1. hexagonal NiMg2Te3 [No. 182]: DFT (PBEsol) (remark: not the ground state; doubtful) volume 23.0 A^3/atom
2. tetragonal AlPd2Zr2Sb [No. 122]: HISS+SOC calculated energy band gap 0.77 eV
3. orthorhombic ZnSr2O3 [No. 62], Br_{O} center (site 1 of 3), 1 in 24: vdW-DF3-opt1 calculated maximum gap around the Fermi energy 2.380 eV, calculated energy gap between occupied and unoccupied states 0.000 eV
4. tetragonal NbNaCs2OF5 [No. 107], Vac_{Cs}^0 center, 30-atom cell: DFT (PBEsol) (remark: doubtful: the average over energy may be far from the value at the Fermi level itself, and can even change the other way) near-Fermi-level density of states (DOS, window half-width ≈ 0.4 eV) 0.294 states/eV per atom